First-principles data

According to PBEsol, ST12 Ge has an E − E_lonsdaleite of 85.11 meV/atom.